{"formula": "ordered Mg0.125Cd0.625Zn0.25", "sg": "Amm2, no. 38", "xc": "r2SCAN, from the optical spectrum", "plasma frequency of the Drude term [eV]": 6.81}
{"formula": "RbK(BrO3)2", "sg": "R3m", "xc": "r²SCAN", "mass per unit volume [g/cm³]": 3.61, "energy above the convex hull of competing phases [meV per atom]": 142, "E_coh [eV atom⁻¹]": 2.80}
{"formula": "InAlTe3", "sg": "R3m, no. 160", "xc": "GW (G0W0@r2SCAN)", "calculated bandgap [eV]": 1.2}
{"formula": "Y2BiPo", "sg": "R-3m, no. 166", "xc": "r2SCAN+rVV10", "V/N [Å3/atom]": 31}